Relaxed structures from a DFT study of these cases:
- HfCl4 adsorbed on a full inhibitor layer of aniline (bound by aniline → C6H6N* + ½ H2; 4.0 per nm²) on Ru(0001), with a quarter layer of O in hcp hollows (2×2)
- the reaction HfCl4 → HfCl3* + Cl* at a full inhibitor layer of aniline (bound by aniline → C6H6N* + ½ H2; 4.0 per nm²) on Ru(0001), with a quarter layer of O in hcp hollows (2×2)
- HfCl4 adsorbed on a full inhibitor layer of aniline (bound by aniline → C6H6N* + ½ H2; 4.0 per nm²), less one molecule per cell, on Ru(0001), with a quarter layer of O in hcp hollows (2×2)
- the reaction HfCl4 → HfCl3* + Cl* at a full inhibitor layer of aniline (bound by aniline → C6H6N* + ½ H2; 4.0 per nm²), less one molecule per cell, on Ru(0001), with a quarter layer of O in hcp hollows (2×2)

They can include metastable forms and reference structures, such as a clean host or a free molecule. Learned potentials proposed many of the starting structures, and made any amorphous part.

A slab (C42Cl4H42HfN7O7Ru112), relaxed in r2SCAN+rVV10 with the first 56 atoms held:
215
Lattice="14.2712 0 0 -7.1356 12.3592 0 0 0 30" pbc="T T F"
Ru 4.077 0.589 6
Ru 11.213 0.589 6
Ru -0.51 1.471 6
Ru 6.626 1.471 6
Ru 2.039 2.354 6
Ru 9.174 2.354 6
Ru 4.587 3.237 6
Ru 11.723 3.237 6
Ru 0 4.12 6
Ru 7.136 4.12 6
Ru 2.548 5.003 6
Ru 9.684 5.003 6
Ru -2.039 5.885 6
Ru 5.097 5.885 6
Ru 0.51 6.768 6
Ru 7.645 6.768 6
Ru -4.078 7.651 6
Ru 3.058 7.651 6
Ru -1.529 8.534 6
Ru 5.607 8.534 6
Ru 1.019 9.417 6
Ru 8.155 9.417 6
Ru -3.568 10.299 6
Ru 3.568 10.299 6
Ru -1.019 11.182 6
Ru 6.116 11.182 6
Ru -5.606 12.065 6
Ru 1.529 12.065 6
Ru 5.606 0.294 8.126
Ru 12.742 0.294 8.126
Ru 1.019 1.177 8.126
Ru 8.155 1.177 8.126
Ru 3.568 2.06 8.126
Ru 10.703 2.06 8.126
Ru -1.019 2.943 8.126
Ru 6.116 2.943 8.126
Ru 1.529 3.826 8.126
Ru 8.665 3.826 8.126
Ru 4.078 4.708 8.126
Ru 11.213 4.708 8.126
Ru -0.51 5.591 8.126
Ru 6.626 5.591 8.126
Ru 2.039 6.474 8.126
Ru 9.174 6.474 8.126
Ru -2.549 7.357 8.126
Ru 4.587 7.357 8.126
Ru 0 8.239 8.126
Ru 7.136 8.239 8.126
Ru -4.587 9.122 8.126
Ru 2.548 9.122 8.126
Ru -2.039 10.005 8.126
Ru 5.097 10.005 8.126
Ru 0.51 10.888 8.126
Ru 7.645 10.888 8.126
Ru -4.077 11.771 8.126
Ru 3.058 11.771 8.126
Ru 4.09 0.586 10.22
Ru 11.202 0.612 10.241
Ru -0.51 1.508 10.245
Ru 9.177 2.351 10.237
Ru 0.009 4.121 10.245
Ru 9.659 4.984 10.247
Ru -2.028 5.911 10.249
Ru 5.098 5.885 10.221
Ru -4.074 7.642 10.235
Ru 1.029 9.404 10.234
Ru 3.576 10.265 10.232
Ru 6.127 11.176 10.231
Ru 6.634 1.44 10.264
Ru 2.061 2.38 10.285
Ru 4.57 3.226 10.26
Ru 11.732 3.197 10.269
Ru 7.153 4.153 10.274
Ru 2.537 4.978 10.262
Ru 7.625 6.744 10.259
Ru 0.505 6.787 10.251
Ru 3.068 7.669 10.266
Ru -1.521 8.502 10.276
Ru 5.585 8.55 10.264
Ru 8.173 9.447 10.273
Ru -3.588 10.277 10.254
Ru -1.002 11.2 10.262
Ru -5.614 12.042 10.259
Ru 1.506 12.07 10.253
Ru 12.753 0.296 12.249
Ru 5.717 0.269 12.344
Ru 8.116 1.097 12.343
Ru 1.018 1.16 12.302
Ru 6.134 2.923 12.301
Ru 4.075 4.726 12.275
Ru 11.233 4.718 12.295
Ru -0.497 5.59 12.267
Ru 2.055 6.489 12.336
Ru 9.172 6.476 12.261
Ru 4.58 7.382 12.323
Ru 7.122 8.24 12.311
Ru -2.026 10.028 12.293
Ru -4.064 11.774 12.266
Ru 3.058 11.757 12.284
Ru 10.803 2.022 12.412
Ru 3.554 2.139 12.412
Ru -1.097 2.871 12.407
Ru 8.629 3.926 12.384
Ru -2.441 7.336 12.422
Ru -0.058 8.167 12.389
Ru 2.616 9.121 12.406
Ru -4.622 9.215 12.396
Ru 5.06 9.982 12.407
Ru 7.755 10.874 12.446
Ru 0.477 10.976 12.357
Ru 1.644 3.798 12.46
Ru 6.704 5.575 12.47
O 4.128 0.536 13.535
O 9.149 2.31 13.492
O -0.015 4.163 13.541
O -4.103 7.615 13.525
O 0.98 9.435 13.531
O 5.021 5.905 13.599
O 6.133 11.256 13.566
N 3.543 10.408 13.684
H 10.439 4.542 13.959
H -2.828 9.766 14.035
H 0.343 1.703 14.088
N 12.014 2.309 14.144
N 2.694 3.027 14.149
N 7.779 4.859 14.149
N -1.209 7.605 14.135
H 6.503 8.707 14.082
N -5.46 10.146 14.143
H 5.567 3.248 14.167
H 12.291 1.441 14.599
H 3.304 3.695 14.618
H 8.362 5.561 14.602
H -0.98 6.719 14.583
N 2.011 6.817 14.61
H 2.721 7.548 14.629
H -4.872 10.842 14.598
H 1.123 7.311 14.673
C 1.087 1.329 14.833
C 6.438 2.932 14.797
C 11.252 4.533 14.755
C 7.302 8.363 14.801
C -2.045 9.777 14.836
H 9.934 0.133 15.134
C 2.233 2.091 15.083
C 11.829 3.299 15.104
C 7.461 3.857 15.066
C -1.345 8.597 15.112
C 8.374 9.217 15.089
C 3.625 10.507 15.067
H 5.58 1.033 15.263
H 4.508 8.576 15.295
H -3.57 6.503 15.404
H 6.138 6.684 15.421
C 6.358 1.74 15.516
H 6.911 12.131 15.52
H -2.719 11.676 15.552
C 0.667 0.351 15.737
H 0.196 5.14 15.708
C -3.104 5.566 15.692
C 2.188 5.967 15.745
C 6.958 7.341 15.685
C 3.224 11.681 15.72
C 4.162 9.458 15.823
C -2.13 10.795 15.781
H 4.234 6.538 15.985
C 8.29 3.631 16.171
C 1.135 5.204 16.246
C 2.958 1.848 16.255
C -5.207 9.048 16.298
C 12.255 3.107 16.426
H 9.063 4.349 16.417
C 3.417 5.964 16.398
C -0.734 8.46 16.365
C 7.281 1.454 16.512
H 3.85 2.431 16.456
H -4.371 9.699 16.527
H -0.195 7.547 16.603
H 12.689 2.152 16.708
C 1.394 0.119 16.896
C 8.217 2.428 16.859
C 7.665 7.16 16.864
H 7.272 0.492 17.009
C -2.649 5.373 16.99
C -1.511 10.654 17.015
C 2.54 0.876 17.149
C 3.375 11.788 17.095
C 8.709 8.032 17.171
C 4.297 9.569 17.196
C -0.815 9.481 17.301
C -2.14 4.127 17.357
C 1.31 4.495 17.427
H 7.403 6.356 17.542
H 10.209 0.343 17.592
H 8.987 2.216 17.599
C 3.58 5.256 17.579
H -6.067 11.719 17.597
H -2.727 6.173 17.716
H 0.493 3.894 17.805
H 4.724 8.747 17.76
C 3.907 10.74 17.841
H -1.59 11.44 17.758
H 3.114 0.707 18.054
C 2.52 4.532 18.109
H 4.537 5.281 18.086
H 9.261 7.911 18.097
H -0.327 9.358 18.261
H -1.828 3.955 18.381
H 4.017 10.837 18.915
H 2.642 3.978 19.031
Cl 5.332 2.674 19.054
Cl 8.807 4.52 19.525
Cl 8.494 0.601 19.866
Hf 7.463 2.675 19.948
Cl 7.038 2.911 22.195

A slab (C42Cl4H42HfN7O7Ru112), relaxed in r2SCAN+rVV10 with the first 56 atoms held:
215
Lattice="14.2712 0 0 -7.1356 12.3592 0 0 0 30" pbc="T T F"
Ru 4.077 0.589 6
Ru 11.213 0.589 6
Ru -0.51 1.471 6
Ru 6.626 1.471 6
Ru 2.039 2.354 6
Ru 9.174 2.354 6
Ru 4.587 3.237 6
Ru 11.723 3.237 6
Ru 0 4.12 6
Ru 7.136 4.12 6
Ru 2.548 5.003 6
Ru 9.684 5.003 6
Ru -2.039 5.885 6
Ru 5.097 5.885 6
Ru 0.51 6.768 6
Ru 7.645 6.768 6
Ru -4.078 7.651 6
Ru 3.058 7.651 6
Ru -1.529 8.534 6
Ru 5.607 8.534 6
Ru 1.019 9.417 6
Ru 8.155 9.417 6
Ru -3.568 10.299 6
Ru 3.568 10.299 6
Ru -1.019 11.182 6
Ru 6.116 11.182 6
Ru -5.606 12.065 6
Ru 1.529 12.065 6
Ru 5.606 0.294 8.126
Ru 12.742 0.294 8.126
Ru 1.019 1.177 8.126
Ru 8.155 1.177 8.126
Ru 3.568 2.06 8.126
Ru 10.703 2.06 8.126
Ru -1.019 2.943 8.126
Ru 6.116 2.943 8.126
Ru 1.529 3.826 8.126
Ru 8.665 3.826 8.126
Ru 4.078 4.708 8.126
Ru 11.213 4.708 8.126
Ru -0.51 5.591 8.126
Ru 6.626 5.591 8.126
Ru 2.039 6.474 8.126
Ru 9.174 6.474 8.126
Ru -2.549 7.357 8.126
Ru 4.587 7.357 8.126
Ru 0 8.239 8.126
Ru 7.136 8.239 8.126
Ru -4.587 9.122 8.126
Ru 2.548 9.122 8.126
Ru -2.039 10.005 8.126
Ru 5.097 10.005 8.126
Ru 0.51 10.888 8.126
Ru 7.645 10.888 8.126
Ru -4.077 11.771 8.126
Ru 3.058 11.771 8.126
Ru 4.089 0.586 10.219
Ru 11.203 0.612 10.241
Ru -0.51 1.508 10.245
Ru 9.177 2.352 10.237
Ru 0.009 4.121 10.245
Ru 9.659 4.983 10.247
Ru 5.098 5.885 10.22
Ru -4.074 7.643 10.234
Ru 1.028 9.405 10.233
Ru 3.577 10.265 10.233
Ru 6.126 11.176 10.232
Ru 6.634 1.44 10.264
Ru 2.06 2.381 10.284
Ru 4.571 3.225 10.261
Ru 11.732 3.196 10.27
Ru 7.153 4.154 10.274
Ru 2.537 4.977 10.262
Ru -2.028 5.911 10.25
Ru 7.626 6.744 10.258
Ru 0.505 6.788 10.251
Ru 3.068 7.669 10.265
Ru -1.521 8.501 10.275
Ru 5.586 8.551 10.265
Ru 8.173 9.448 10.273
Ru -3.588 10.276 10.252
Ru -1.002 11.201 10.261
Ru -5.614 12.041 10.258
Ru 1.507 12.071 10.255
Ru 5.715 0.27 12.346
Ru 12.753 0.296 12.252
Ru 8.115 1.099 12.343
Ru 1.019 1.16 12.301
Ru 6.134 2.924 12.3
Ru 4.077 4.728 12.275
Ru 11.232 4.718 12.294
Ru -0.497 5.589 12.267
Ru 2.055 6.488 12.336
Ru 9.174 6.478 12.26
Ru 4.58 7.381 12.322
Ru 7.122 8.24 12.31
Ru -2.026 10.028 12.292
Ru -4.063 11.775 12.266
Ru 3.059 11.754 12.285
Ru 10.801 2.023 12.414
Ru 3.554 2.139 12.413
Ru -1.097 2.869 12.411
Ru 8.629 3.928 12.384
Ru -2.442 7.336 12.425
Ru -0.058 8.167 12.389
Ru 2.611 9.118 12.4
Ru -4.621 9.216 12.397
Ru 5.059 9.978 12.415
Ru 7.754 10.874 12.447
Ru 0.476 10.979 12.359
Ru 1.642 3.797 12.462
Ru 6.704 5.576 12.469
O 4.129 0.536 13.539
O 9.146 2.312 13.494
O -0.017 4.163 13.545
O -4.103 7.616 13.529
O 0.978 9.435 13.531
O 5.023 5.907 13.601
O 6.133 11.257 13.571
N 3.538 10.398 13.683
H 10.444 4.548 13.967
H -2.817 9.778 14.043
H 0.349 1.684 14.097
N 12.011 2.309 14.147
N 2.693 3.029 14.149
N 7.783 4.864 14.147
N -1.207 7.606 14.134
H 6.505 8.71 14.082
N -5.457 10.146 14.141
H 5.564 3.268 14.165
H 12.285 1.44 14.6
H 3.303 3.699 14.615
H 8.365 5.568 14.599
H -0.975 6.72 14.58
N 2.019 6.813 14.611
H 2.738 7.535 14.63
H -4.87 10.844 14.596
H 1.138 7.319 14.681
C 1.096 1.324 14.845
C 6.428 2.952 14.803
C 11.251 4.533 14.765
C 7.301 8.369 14.804
C -2.039 9.777 14.848
H 9.698 0.018 15.137
C 2.238 2.096 15.087
C 11.826 3.297 15.109
C 7.457 3.869 15.068
C -1.34 8.596 15.115
C 8.376 9.22 15.089
C 3.534 10.46 15.07
H 5.55 1.065 15.284
H 4.54 8.589 15.303
H -3.563 6.504 15.415
H 6.137 6.691 15.427
C 6.332 1.769 15.535
H 6.941 12.112 15.537
H -2.708 11.674 15.575
H 0.19 5.157 15.726
C -3.1 5.565 15.702
C 2.193 5.959 15.743
C 6.956 7.349 15.69
C 2.994 11.573 15.727
C 0.692 0.341 15.751
C 4.09 9.423 15.83
C -2.119 10.791 15.798
H 4.249 6.501 15.961
C 8.28 3.648 16.179
C 2.97 1.862 16.257
C 1.136 5.21 16.254
C -5.204 9.051 16.298
C 12.25 3.101 16.43
H 9.059 4.36 16.42
C 3.429 5.939 16.384
C -0.72 8.454 16.364
C 7.238 1.494 16.549
H 3.856 2.454 16.455
H -4.366 9.699 16.525
H -0.181 7.54 16.597
H 12.677 2.143 16.712
C 1.43 0.114 16.904
C 8.186 2.46 16.887
C 7.662 7.169 16.869
C -2.642 5.369 16.998
C -1.493 10.645 17.028
H 7.21 0.542 17.065
C 3.006 11.625 17.113
C 2.567 0.885 17.152
C 8.708 8.04 17.175
C 4.09 9.481 17.213
C -0.797 9.47 17.305
C -2.14 4.12 17.364
C 1.312 4.5 17.435
H 7.397 6.368 17.549
H 9.725 0.13 17.614
C 3.594 5.229 17.564
H -6.012 11.707 17.604
H 8.932 2.257 17.652
H -2.713 6.169 17.725
H 0.49 3.913 17.822
H 4.528 8.668 17.783
H -1.57 11.427 17.775
C 3.549 10.587 17.864
H 3.147 0.721 18.054
C 2.529 4.522 18.107
H 4.557 5.238 18.059
H 9.259 7.921 18.102
H -0.305 9.343 18.262
H -1.833 3.943 18.388
H 3.552 10.642 18.946
H 2.652 3.967 19.028
Cl 5.338 2.667 19.184
Cl 8.745 4.609 19.569
Cl 8.555 0.738 20.038
Hf 7.449 2.769 20.117
Cl 7.027 3.065 22.356

A slab (C42H42N7O7Ru112), relaxed in r2SCAN+rVV10 with the first 56 atoms held:
210
Lattice="14.2712 0 0 -7.1356 12.3592 0 0 0 27.5" pbc="T T F"
Ru 4.077 0.589 6
Ru 11.213 0.589 6
Ru -0.51 1.471 6
Ru 6.626 1.471 6
Ru 2.039 2.354 6
Ru 9.174 2.354 6
Ru 4.587 3.237 6
Ru 11.723 3.237 6
Ru 0 4.12 6
Ru 7.136 4.12 6
Ru 2.548 5.003 6
Ru 9.684 5.003 6
Ru -2.039 5.885 6
Ru 5.097 5.885 6
Ru 0.51 6.768 6
Ru 7.645 6.768 6
Ru -4.078 7.651 6
Ru 3.058 7.651 6
Ru -1.529 8.534 6
Ru 5.607 8.534 6
Ru 1.019 9.417 6
Ru 8.155 9.417 6
Ru -3.568 10.299 6
Ru 3.568 10.299 6
Ru -1.019 11.182 6
Ru 6.116 11.182 6
Ru -5.606 12.065 6
Ru 1.529 12.065 6
Ru 5.606 0.294 8.126
Ru 12.742 0.294 8.126
Ru 1.019 1.177 8.126
Ru 8.155 1.177 8.126
Ru 3.568 2.06 8.126
Ru 10.703 2.06 8.126
Ru -1.019 2.943 8.126
Ru 6.116 2.943 8.126
Ru 1.529 3.826 8.126
Ru 8.665 3.826 8.126
Ru 4.078 4.708 8.126
Ru 11.213 4.708 8.126
Ru -0.51 5.591 8.126
Ru 6.626 5.591 8.126
Ru 2.039 6.474 8.126
Ru 9.174 6.474 8.126
Ru -2.549 7.357 8.126
Ru 4.587 7.357 8.126
Ru 0 8.239 8.126
Ru 7.136 8.239 8.126
Ru -4.587 9.122 8.126
Ru 2.548 9.122 8.126
Ru -2.039 10.005 8.126
Ru 5.097 10.005 8.126
Ru 0.51 10.888 8.126
Ru 7.645 10.888 8.126
Ru -4.077 11.771 8.126
Ru 3.058 11.771 8.126
Ru 4.089 0.586 10.219
Ru 11.202 0.612 10.241
Ru -0.511 1.508 10.244
Ru 9.177 2.351 10.236
Ru 0.009 4.12 10.246
Ru 9.661 4.983 10.246
Ru 5.097 5.885 10.221
Ru -4.073 7.644 10.234
Ru 1.027 9.405 10.234
Ru 3.577 10.265 10.233
Ru 6.125 11.176 10.232
Ru 6.634 1.44 10.263
Ru 2.061 2.381 10.285
Ru 4.57 3.225 10.261
Ru 11.73 3.197 10.271
Ru 7.153 4.153 10.272
Ru 2.537 4.978 10.264
Ru -2.028 5.911 10.251
Ru 7.626 6.745 10.256
Ru 0.506 6.787 10.251
Ru 3.068 7.669 10.265
Ru -1.52 8.501 10.276
Ru 5.585 8.552 10.266
Ru 8.174 9.448 10.272
Ru -3.587 10.276 10.252
Ru -1.002 11.202 10.262
Ru -5.614 12.041 10.257
Ru 1.507 12.07 10.256
Ru 5.715 0.271 12.346
Ru 12.751 0.295 12.25
Ru 8.114 1.099 12.345
Ru 1.017 1.159 12.299
Ru 6.136 2.926 12.3
Ru 4.075 4.725 12.276
Ru 11.231 4.718 12.295
Ru -0.496 5.588 12.267
Ru 2.058 6.487 12.338
Ru 9.175 6.48 12.257
Ru 4.581 7.385 12.322
Ru 7.125 8.241 12.309
Ru -2.024 10.027 12.294
Ru -4.063 11.774 12.263
Ru 3.058 11.754 12.287
Ru 10.798 2.022 12.417
Ru 3.552 2.136 12.414
Ru -1.099 2.871 12.409
Ru 8.63 3.927 12.381
Ru -2.443 7.335 12.422
Ru -0.057 8.164 12.389
Ru 2.607 9.119 12.399
Ru -4.621 9.217 12.395
Ru 5.052 9.976 12.422
Ru 7.752 10.875 12.443
Ru 0.476 10.978 12.358
Ru 1.641 3.797 12.464
Ru 6.709 5.58 12.457
O 4.126 0.533 13.537
O 9.142 2.312 13.497
O -0.017 4.165 13.547
O -4.103 7.618 13.527
O 0.977 9.435 13.531
O 5.031 5.908 13.591
O 6.129 11.254 13.567
N 3.527 10.4 13.69
H 10.433 4.529 13.969
H -2.812 9.771 14.035
H 0.328 1.691 14.068
N 12.012 2.311 14.147
H 5.549 3.321 14.105
N 7.796 4.873 14.13
N -1.206 7.596 14.131
H 6.523 8.695 14.085
N -5.453 10.157 14.138
N 2.684 3.011 14.155
H 12.292 1.444 14.6
H 3.296 3.671 14.629
H 8.379 5.575 14.582
H -0.979 6.708 14.578
N 2.031 6.803 14.625
H 2.728 7.547 14.642
H -4.865 10.858 14.586
H 1.133 7.276 14.7
C 1.067 1.313 14.819
C 6.389 3.004 14.781
C 11.244 4.53 14.763
C 7.322 8.37 14.812
C -2.027 9.773 14.836
C 2.21 2.075 15.082
C 11.842 3.305 15.105
C 7.42 3.91 15.066
C -1.336 8.588 15.11
C 8.388 9.235 15.091
C 3.467 10.436 15.078
H 2.332 12.262 15.143
H 5.426 1.177 15.316
H 4.607 8.642 15.319
H -3.583 6.499 15.409
H 6.179 6.684 15.447
H 6.879 12.119 15.489
C 6.201 1.881 15.585
H -2.686 11.675 15.557
C 0.633 0.337 15.719
C -3.103 5.568 15.693
C 2.24 5.942 15.746
C 6.988 7.354 15.706
C 2.799 11.48 15.735
H 0.227 5.167 15.799
C 4.069 9.426 15.84
C -2.106 10.787 15.785
H 4.309 6.447 15.88
C 8.174 3.732 16.234
C 2.916 1.83 16.265
C 1.193 5.201 16.291
C 3.501 5.893 16.334
C -5.192 9.084 16.301
C 12.308 3.13 16.414
C -0.724 8.442 16.361
H 3.801 2.415 16.481
H 8.97 4.43 16.464
H -4.361 9.743 16.523
H -0.188 7.527 16.597
C 6.995 1.678 16.703
H 12.763 2.183 16.692
C 1.343 0.103 16.887
C 7.693 7.195 16.89
C 7.958 2.627 17.04
C -2.609 5.392 16.979
C -1.492 10.635 17.021
C 2.738 11.494 17.121
C 2.486 0.859 17.154
C 8.73 8.079 17.188
C 4.001 9.449 17.223
H 6.867 0.789 17.306
C -2.071 4.157 17.34
C -0.802 9.458 17.302
C 1.406 4.477 17.456
C 3.705 5.16 17.495
H 7.434 6.397 17.576
H -6.128 11.703 17.583
H 2.217 12.306 17.616
H -2.672 6.199 17.699
H 4.478 8.659 17.794
H -1.575 11.413 17.77
H 8.573 2.493 17.924
H 0.592 3.895 17.869
H 4.692 5.138 17.944
C 3.332 10.484 17.872
H 3.047 0.689 18.066
C 2.65 4.467 18.075
H 9.281 7.977 18.117
H -0.317 9.328 18.263
H -1.723 3.998 18.354
H 2.803 3.894 18.981
H 3.28 10.505 18.954

A slab (C42H42N7O7Ru112), relaxed in r2SCAN+rVV10 with the first 56 atoms held:
210
Lattice="14.2712 0 0 -7.1356 12.3592 0 0 0 27.5" pbc="T T F"
Ru 4.077 0.589 6
Ru 11.213 0.589 6
Ru -0.51 1.471 6
Ru 6.626 1.471 6
Ru 2.039 2.354 6
Ru 9.174 2.354 6
Ru 4.587 3.237 6
Ru 11.723 3.237 6
Ru 0 4.12 6
Ru 7.136 4.12 6
Ru 2.548 5.003 6
Ru 9.684 5.003 6
Ru -2.039 5.885 6
Ru 5.097 5.885 6
Ru 0.51 6.768 6
Ru 7.645 6.768 6
Ru -4.078 7.651 6
Ru 3.058 7.651 6
Ru -1.529 8.534 6
Ru 5.607 8.534 6
Ru 1.019 9.417 6
Ru 8.155 9.417 6
Ru -3.568 10.299 6
Ru 3.568 10.299 6
Ru -1.019 11.182 6
Ru 6.116 11.182 6
Ru -5.606 12.065 6
Ru 1.529 12.065 6
Ru 5.606 0.294 8.126
Ru 12.742 0.294 8.126
Ru 1.019 1.177 8.126
Ru 8.155 1.177 8.126
Ru 3.568 2.06 8.126
Ru 10.703 2.06 8.126
Ru -1.019 2.943 8.126
Ru 6.116 2.943 8.126
Ru 1.529 3.826 8.126
Ru 8.665 3.826 8.126
Ru 4.078 4.708 8.126
Ru 11.213 4.708 8.126
Ru -0.51 5.591 8.126
Ru 6.626 5.591 8.126
Ru 2.039 6.474 8.126
Ru 9.174 6.474 8.126
Ru -2.549 7.357 8.126
Ru 4.587 7.357 8.126
Ru 0 8.239 8.126
Ru 7.136 8.239 8.126
Ru -4.587 9.122 8.126
Ru 2.548 9.122 8.126
Ru -2.039 10.005 8.126
Ru 5.097 10.005 8.126
Ru 0.51 10.888 8.126
Ru 7.645 10.888 8.126
Ru -4.077 11.771 8.126
Ru 3.058 11.771 8.126
Ru 4.086 0.585 10.229
Ru 9.177 2.357 10.223
Ru 0.008 4.133 10.228
Ru 9.677 4.994 10.242
Ru -2.009 5.886 10.22
Ru 5.103 5.895 10.221
Ru -4.066 7.664 10.241
Ru 1.023 9.411 10.212
Ru -3.567 10.28 10.243
Ru 3.593 10.27 10.228
Ru 11.24 0.625 10.266
Ru 6.629 1.437 10.27
Ru -0.516 1.471 10.264
Ru 2.062 2.386 10.28
Ru 4.571 3.233 10.255
Ru 11.708 3.22 10.253
Ru 7.162 4.146 10.272
Ru 2.529 4.994 10.259
Ru 0.496 6.766 10.269
Ru 7.634 6.753 10.252
Ru 3.078 7.67 10.268
Ru -1.537 8.534 10.253
Ru 5.595 8.549 10.276
Ru 8.171 9.447 10.26
Ru -1.037 11.171 10.276
Ru 6.126 11.194 10.258
Ru -5.614 12.047 10.273
Ru 1.498 12.079 10.252
Ru 9.209 6.468 12.239
Ru 8.11 1.101 12.337
Ru 1.038 1.178 12.311
Ru 6.129 2.925 12.295
Ru -1.045 2.971 12.281
Ru 4.08 4.745 12.264
Ru 11.209 4.79 12.255
Ru -0.56 5.734 12.348
Ru 2.043 6.512 12.343
Ru -2.506 7.327 12.343
Ru 4.595 7.405 12.342
Ru -0.013 8.219 12.316
Ru 7.156 8.24 12.301
Ru 0.477 10.974 12.34
Ru 3.057 11.747 12.25
Ru -4.057 11.801 12.293
Ru 5.707 0.269 12.36
Ru 12.73 0.431 12.432
Ru 10.778 2.045 12.424
Ru 3.537 2.179 12.406
Ru 1.628 3.835 12.426
Ru 8.662 3.911 12.392
Ru 6.714 5.556 12.449
Ru 2.625 9.128 12.387
Ru -4.61 9.2 12.437
Ru 5.073 9.981 12.431
Ru 7.76 10.866 12.421
Ru -2.03 9.983 12.695
O 4.115 0.596 13.519
O 9.133 2.312 13.507
O -0.056 4.201 13.5
O 0.99 9.408 13.526
O 5.046 5.907 13.584
O 6.17 11.232 13.553
O -3.148 8.574 13.667
N 3.53 10.427 13.689
H 7.842 7.552 13.886
H 0.342 1.739 14.024
N 2.694 3.112 14.123
H 5.514 3.369 14.097
N 7.816 4.82 14.123
N 11.675 1.338 14.18
N -5.501 10.1 14.154
H 11.825 4.049 14.4
H 11.221 0.476 14.478
H 3.293 3.799 14.579
H 8.461 5.463 14.578
N 1.965 6.859 14.618
H 2.636 7.626 14.649
N -1.495 10.372 14.604
H -4.928 10.814 14.602
H -0.65 10.939 14.632
H 1.044 7.295 14.668
C 1.067 1.443 14.829
C 6.327 3.01 14.779
C 7.486 8.137 14.795
H 1.918 12.027 15.043
C 2.179 2.249 15.097
C 7.414 3.852 15.052
C 8.139 9.33 15.13
C 3.387 10.451 15.07
C 11.864 3.512 15.348
H 5.222 1.268 15.366
C 11.826 2.115 15.351
H 4.856 8.927 15.415
H 6.381 6.437 15.471
C 6.055 1.917 15.605
H 6.832 12.338 15.57
C -1.501 9.519 15.703
C 2.487 11.347 15.674
C 0.562 0.587 15.803
H 0.104 5.38 15.819
C 2.149 6.037 15.772
C 6.858 7.362 15.769
H -3.631 9.316 15.808
H 4.235 6.497 15.932
H 0.638 9.539 15.93
C 4.133 9.586 15.884
C 8.18 3.621 16.2
C 2.797 2.153 16.344
C 1.06 5.371 16.33
C -2.695 9.024 16.252
C -0.292 9.161 16.333
H 9.04 4.25 16.404
C 3.395 5.993 16.394
C -2.354 4.236 16.529
H -2.338 5.321 16.487
C 8.18 9.697 16.481
H 11.821 0.38 16.624
C 11.852 1.463 16.594
H 3.667 2.763 16.55
C 6.839 1.679 16.723
H -5.541 10.583 16.763
C 7.892 2.545 17.024
C 1.147 0.549 17.061
C 6.885 7.755 17.099
C 2.322 11.349 17.051
C 2.273 1.325 17.322
C 3.953 9.596 17.259
H 6.621 0.83 17.361
C -2.678 8.185 17.354
C -0.284 8.324 17.439
C 7.565 8.92 17.449
H 1.619 12.041 17.496
C 1.206 4.728 17.55
C 3.53 5.344 17.616
C 11.898 2.186 17.776
C 11.928 3.577 17.755
H -3.621 7.824 17.753
H -6.417 12.287 17.839
H 8.514 2.37 17.894
H 6.413 7.142 17.857
H 0.664 8.057 17.895
H 4.53 8.914 17.872
C 3.045 10.471 17.851
H 0.353 4.216 17.98
C -1.475 7.819 17.952
H 4.498 5.321 18.104
C 2.432 4.733 18.209
H 2.741 1.294 18.299
H 7.63 9.221 18.489
H 11.907 1.652 18.72
H -2.317 4.143 18.68
H -1.464 7.158 18.812
H 2.905 10.469 18.925
H 2.537 4.234 19.165
